Simulation summary

[ωB97M-V/SMD//B3LYP-D4] intermediate in the aqueous oxidation of the Si-Si bond of SiH-Si under the dimer of a nine-atom cage cut from Si(100) and capped with H (a cluster model of silicon) by HO2⁻, 3 further explicit waters, etchant at 1 mol/L, multistep oxidation; at this point: with the bond whole: Si-Si Wiberg bond order (bond to the leaving group) = 0.90, intrinsic atomic orbital charge on the central Si = -0.01 e, intrinsic atomic orbital charge on the leaving Si = 0.58 e
[r2SCAN-D4//ωB97X-D3(BJ)] gaseous Ru(OH)2⁺, quartet, cation of: dihydroxoruthenium (remark: a ground state's spin is unsure): electronic energy of the doublet relative to the quartet = 0.41 eV